BiAsSeTe2, sheet by MACE-MPA-0 (machine-learned potential) → mean in-plane stiffness (2D Young's modulus) 43.52 N/m
Sr2ZnN2 in I4/mmm, #139, (100)-plane biaxial strain: +1% by PBEsol (remark: doubtful) → hole effective mass mh* harmonically averaged over directions 0.741 m_0
MgCd2CoO4 in Cm, #8, uniaxial strain ∥ [001]: -1.5% by HSEsol → magnetization M 0.00 μB/atom
ordered Hf0.5Zr0.5O2 in P21/m, #11 by PBE (remark: doubtful: it includes the strain energy of another functional's geometry) → enthalpy of formation -3.48 eV/atom
PbSbO3 in Fm-3m, #225 by PBEsol → enthalpy of formation -1.24 eV/atom
ordered Mg0.5Cd0.25Zn0.25S in Pm, #6 by HSE06@PBE → calculated minimum direct band gap 3.159 eV
SrHfP2 in R-3m, at 0.5 GPa by revPBE → atomic volume 23.0 A^3/atom
CsGaCuAs2 in P-4m2 by PET-OMAD-S (machine-learned potential) → elastic stiffness constant C11 61.46 GPa, elastic stiffness constant C12 17.48 GPa, elastic stiffness constant C13 19.92 GPa, elastic stiffness constant C33 78.31 GPa, elastic stiffness constant C44 -29.20 GPa